Calculated properties

(111) face of bare aluminum, ordered monolayer of the thiol C6H6S (R-SH → RS* + ½ H2, R = phenyl), Γ = 3.63 molecules nm⁻², 1/cell by rev-vdW-DF2 -> mean number of adsorbate–substrate bonds 2 per molecule, average S–Al bond length (molecule–surface) 2.46 angstrom
polar Pca2₁ phase of HfO<sub>2</sub> with 6.25 cat.% Sn, (111) film, -2% biaxial strain, Hf<sub>30</sub>Sn<sub>2</sub>O<sub>64</sub> SQS cell, homogeneous polarization switching via Pbcm with O crossing the cation planes by r²SCAN+rVV10 (remark: not checked against measurements) -> polarization reversal barrier 148.3 meV per formula unit, energy offset of the reversed-polarization state from the starting state, without dopant migration -3.4 meV per formula unit, ½ΔP on switching, c-axis component 67.3 μC cm⁻², spontaneous polarization P<sub>s</sub> perpendicular to the film plane 40.1 μC cm⁻²
H/Rh(100), 15.5 H/nm² adlayer (9 per cell), weakest-bound atom in its most stable position, in the presence of the other adatoms by rev-vdW-DF2 -> maximum displacement of a substrate atom due to all H atoms in the supercell 0.10 angstrom, substrate distortion energy E<sub>dist</sub> per cell from all hydrogen atoms combined 0.11 eV
N vacancy near the Si<sub>3</sub>N<sub>4</sub>/polar-Al<sub>0.25</sub>Ga<sub>0.75</sub>N interfaces, 1.2 Å on the a-Si<sub>3</sub>N<sub>4</sub> side of interface 1, Al<sub>0.25</sub>Ga<sub>0.75</sub>N(0001) metal face by HISS (remark: one site in one model; a metastable level in HSE06; the same calculation in HSE06 missed its lab check) -> thermodynamic charge transition level ε(+3/+2) referenced to the Al<sub>0.25</sub>Ga<sub>0.75</sub>N valence band maximum 1.80 eV, thermodynamic charge transition level ε(+2/+1) referenced to the Al<sub>0.25</sub>Ga<sub>0.75</sub>N valence band maximum 1.09 eV
a-HfO<sub>2</sub> (6.7 OH/nm²), surface Hf atom (bonded to 6 O, and to Cl of the adsorbate; 3.1 Å below the adsorbate-free surface's top heavy atom) beside the adsorbed product of the step O-H* + TaCl5 → O-TaCl4* + HCl, adsorbate coverage of 0.84 per nm² by r²SCAN on r²SCAN+rVV10 geometries (remark: one small patch, and a learned potential made the glass; the product may have lower forms) -> Q<sub>Bader</sub> of Hf (ground state) 2.65 e, final-state Bader charge of Hf, including the core-hole charge 2.79 e
the gas-phase abstraction SiH2I2 + GeH3 → SiH2I + GeH3I by PBE0-D3(BJ)//ωB97X-D3(BJ) (remark: the same calculation in ωB97M-V missed its lab check on activation energies; the saddle lies below the separated products) -> ΔH‡(298 K) relative to separated reactants on the doublet surface 5.7 kJ mol⁻¹
Mo [#229], (100) cleavage with Ca replacing Mo atoms at the fracture plane, 2.52 Ca atoms/nm² (1 per 4 primitive surface cells), charge-neutral supercell, cleaved between atomic layers 1.58 Å apart by r2SCAN meta-GGA (remark: this method missed its lab check; r2SCAN probably overstates the clean faces' magnetism) -> segregation energy per Ca atom from the bulk to the relaxed fracture surface (negative for an embrittler) -4.58 eV, relative change in relaxed work of separation with respect to the pure crystal -27.1 %
RuCl4 + Al(C2H5)3 → Ru(C2H5)Cl3 + Al(C2H5)2Cl ligand-exchange transition state in the gas phase, singlet pathway by ωB97X-V -> imaginary-mode wavenumber (magnitude) 61 cm-1, net charge of the first reactant fragment from Hirshfeld population analysis 0.22 e
amorphous In-Ga-Zn oxide (In:Ga:Zn = 3:2:1), O atom (of a hydroxyl; neighbours Zn at 1.93 Å (which has 4 O), Zn at 1.94 Å (4 O); H at 0.983 Å; 0.98 Å from the defect) at interstitial H (charge +1; as a hydroxyl; nearest metals Zn at 2.4 Å, Ga at 2.5 Å, Zn at 2.5 Å, In at 2.9 Å and In at 3.1 Å) by r²SCAN ΔSCF (remark: a learned potential made the glass; without the cell's charged background, about 0.2 eV higher per unit of positive charge) -> O 1s BE shift vs. mean O BE of the defect-free film 0.76 eV
Mn adatom on bare NiAl(110) by RPBE (remark: the same calculation in r2SCAN+rVV10 missed its lab check on metal adatoms) -> E<sub>ad</sub>, free-atom reference (negative for exothermic adsorption) -2.318 eV
bare RuAl(110) surface, Cl atom (bonded to Nb) of intact adsorbed NbCl5, adsorbate coverage of 1.00 per nm² by r²SCAN ΔSCF on r²SCAN+rVV10 geometries (remark: not checked against measurements; at best metastable, as a reacted form is lower; a charge-transfer final state, so the main line may lie higher) -> ΔE<sub>B</sub>(Cl 2p3/2) + Φ(adsorbate-free surface), relative to the average over 5 Cl bonded to Nb in gaseous NbCl<sub>5</sub> -3.85 eV, final-state (screening) part of the Cl 2p3/2 shift (relative to Cl bonded to Nb in gaseous NbCl5, a mean over 5 such atoms, after adding the adsorbate-free surface's work function) -1.99 eV
bare Ge(100), with buckled dimers (p(2×2)), reaction Ti(NMe2)4 → Ti(NMe2)3* + NMe2* (dissociative adsorption), surface cell area 1.28 nm² by r²SCAN+rVV10 (remark: not checked against measurements; a more strongly bound state lies off this path) -> precursor-state adsorption energy before reaction (negative = bound) -1.82 eV
gaseous Ta(NtBu)(NEtMe), name: (tert-butylimido)(ethylmethylamido)tantalum by G0W0@ωB97X-D3(BJ)//ωB97X-D3(BJ) (remark: not checked against measurements) -> ionisation energy of occupied level 1, counted from the highest, degenerate levels grouped 6.1 eV, ionisation energy of occupied level 2, counted from the highest, degenerate levels grouped 9.1 eV, ionisation energy of occupied level 3, counted from the highest, degenerate levels grouped 9.3 eV, ionisation energy of occupied level 4, counted from the highest, degenerate levels grouped 11.8 eV, ionisation energy of occupied level 5, counted from the highest, degenerate levels grouped 12.0 eV, ionisation energy of occupied level 6, counted from the highest, degenerate levels grouped 12.2 eV
amorphous ternary oxide containing indium and gallium in a mole ratio of 1 to 2, O atom (bonded to 3 Ga; 3.67 Å from the defect) at an O vacancy holding one H (charge -1; as H on metal; the missing O was bonded to 1 In and 3 Ga; nearest metals Ga at 1.7 Å, Ga at 1.9 Å, Ga at 2.2 Å, In at 2.5 Å and Ga at 3.4 Å) by HSE06 on r²SCAN geometries (remark: such values missed their lab check; a learned potential made the glass; it may ionize in a larger cell; metals trap two of the electrons, and in HSE06 such forms are almost never as stable as charge +1; the sign means little, as η is near 1) -> electric quadrupole coupling constant C_Q of the O-17 nucleus -2.87 MHz
SiO<sub>2</sub>/Si<sub>0.75</sub>Ge<sub>0.25</sub>(001) strained to Si, O atom (bonded to 2 Si at 1.62 to 1.68 Å with an angle of 124°; 2.6 Å from the defect's centre; 1.5 Å into the amorphous SiO2 from the interface) at an O vacancy (charge 0; 1.8 Å into the amorphous SiO2 from the interface) in a stack by PBEsol ΔSCF on HSE06 geometries (remark: atoms' shifts narrowly missed their lab check; one small model of the interface; the alloy is an ordered stand-in) -> oxygen 1s binding energy minus its average over the interior of the amorphous SiO<sub>2</sub> lacking the defect -1.15 eV, initial-state term of the O 1s XPS chemical shift, measured from the mean peak position within the amorphous SiO<sub>2</sub> layer of the model without the defect -0.08 eV, core-hole relaxation contribution to the O 1s chemical shift vs. the defect-free a-SiO<sub>2</sub> interior average -1.07 eV
F-terminated m-ZrO<sub>2</sub>(-111) (18.0 F nm⁻²), reaction Zr(OH)3* + F* → Zr vacancy + ZrF(OH)3(g) at a top Zr atom (originally bonded to 6 F; already out on the surface, 6.4 Å from its lattice site), 1.33 nm² supercell with the surface rebuilt by r²SCAN+rVV10 (remark: not checked against measurements; a state may be metastable; includes a rearrangement of the surface; the surface has many rebuilt forms, and lower ones may exist; the surface is metastable, as it has a lower form) -> desorption energy (E<sub>des</sub>) of the etch product 3.64 eV
a single Cl adatom on monolayer 1T-PtSe2 by r²SCAN+rVV10 (remark: this method missed its lab check on barriers; may depend on the cell and k-mesh) -> ΔE<sub>hop</sub>, easy direction 0.287 eV
ordered inverse spinel Zn$_2$SnO$_4$ [P4$_1$22, #91], Er at the Sn position by DD-RSH-CAM (remark: the carriers may be the host's own; a charge may not be stable; this method missed its lab check) -> highest stable charge q 1 e
wurtzite ZnO [P63mc], Mg on Zn's site next to interstitial Li, charge +1, Cs symmetry, local vibrational mode: the 5th highest of 5, in a phonon gap by r2SCAN meta-GGA -> mode kinetic energy fraction on the defect Mg 0.36, squared amplitude of the normalised mass-weighted eigenvector on one O atom at a distance of 1.92 Å from the defect Li 0.17, fractional contribution to the mode kinetic energy from a Zn atom in the neighbourhood of the defect 0.04, mode KE fraction on one Zn (2.40 Å from defect Li) 0.04, mode kinetic energy fraction on the defect Li 0.03, mode KE fraction on one Zn at 2.47 Å from defect Li (higher of 2 values) 0.03
clean (100) surface of copper, surface Cu atom (bonded to 8 Cu, and to F of the adsorbate; 0.1 Å above the adsorbate-free surface's top heavy atom; one of 4 alike) beside reacted XeF2 (split into Xe (on Cu) and 2 × F (on Cu)), adsorbate coverage of 0.99 per nm² by RPBE ΔSCF on r²SCAN+rVV10 geometries (remark: its lab check passed, but had no case like this; other products may be lower) -> Cu 2p3/2 core-level binding energy relative to E<sub>F</sub> (calibrated against one experimental peak) 932.18 eV, Cu 2p3/2 relative binding energy (substrate line set to zero) -0.63 eV
gas-phase abstraction step Al(CH<sub>3</sub>CH(CH<sub>3</sub>)O)(CH<sub>3</sub>)<sub>2</sub> + H → Al(CH<sub>3</sub>CH(CH<sub>2</sub>)O)(CH<sub>3</sub>)<sub>2</sub> + H<sub>2</sub> by PW6B95-D3(BJ)//ωB97X-D3(BJ) (remark: the same calculation in ωB97M-V missed its lab check on activation energies) -> ΔH‡(298 K) relative to separated reactants on the doublet surface 23.4 kJ mol⁻¹
wurtzite AlN with Be on 12.5% of the cation sites and Hf on 12.5% of the cation sites, stress-free, one quasi-random Al36Be6Hf6N48 cell, uniform polarization reversal through the layered hexagonal structure by r²SCAN+rVV10 -> volume per cation at the transition state 20.20 Å3, lattice parameter ratio c/a of the transition-state structure 1.291, calculated band gap (at the transition state) 1.8 eV
α-cristobalite SiO<sub>2</sub>(101) slab bearing 4.9 single silanols (≡Si-OH) per square nanometer of surface, band of the rock of CH3 bonded to N (the highest in wavenumber of 3 such; 3 modes per cell) at the reacting site after the step O-H* + Mo(NMe2)4 → O-Mo(NMe2)3* + HNMe2, 1.6 nm² supercell by r²SCAN+rVV10 (remark: the product may have lower forms) -> relative contribution of the named vibration to the band 68 %
SiH3CH3 adsorbed on Si-terminated PtSi(011) (axes b < a < c) precovered with 15.8 Si per nm², 1.58 nm² cell by rev-vdW-DF2 (remark: the search may have missed a lower arrangement of the layer) -> net QTAIM charge on the adsorbate -0.03 e, ΔΦ (after minus before adsorption) -0.05 eV, highest harmonic wavenumber of the adsorbate 3018 cm-1